Simulation summary

We ran optB86b-vdW on the (11-20) surface of PdAu2Te6 (P-31m) and found that its electron work function is 4.78 eV.